- rhombohedral MoS2 (0001) with a PtGe (101) overlayer: r²SCAN+rVV10 shortest interatomic distance across the interface 2.38 Å, interface dipole Δ 0.219 eV
- Ni host with In solute at T = 600 K: DFT (r2SCAN) free energy of grain boundary segregation -0.761 eV, minimum segregation energy -1.08 eV, solute relaxation volume 8.68 Å3
- Fm-3m Pt(111) on Fm-3m HfB12(110): r²SCAN+rVV10 work of separation W_sep 4.81 J m-2, shortest interatomic distance across the interface 2.06 Å, Φ(Pt) − Φ(HfB12) 1.39 eV
- Ta3Co/HfO2 gate stack: DFT (r2SCAN) (remark: a learned potential made the glass; this method failed a lab check: effective work function on HfO₂) EWF 3.77 eV
- CdF2 (111)/Si (111) heterojunction: r²SCAN+rVV10 with HSE06 band edges valence band offset (CdF2 relative to Si) -4.56 eV, conduction band offset (CdF2 relative to Si) -0.450 eV [experiment: the interface of Si with CdF2: conduction band offset 0.6 eV (Si's edge is the higher, film, across a thin CaF2 layer on Si(111), XPS)]
- Pmn21 AgCd2GaS4(010) on R-3m KErS2(0001): r²SCAN+rVV10 with HSE06 band edges (remark: 4f levels left out) valence band offset (AgCd2GaS4 relative to KErS2) -1.92 eV, conduction band offset (AgCd2GaS4 relative to KErS2) -2.89 eV
- cubic CdSe (110) with a Sr2SnS4 (100) overlayer: r²SCAN+rVV10 work of separation W_sep 0.715 J m-2, shortest interatomic distance across the interface 2.62 Å, interface dipole Δ -1.26 eV
- ZnSe (110) with a LaFeO3 (100) overlayer: r²SCAN+rVV10 work of separation W_sep 1.20 J m-2, shortest interatomic distance across the interface 1.99 Å, interface dipole Δ -1.51 eV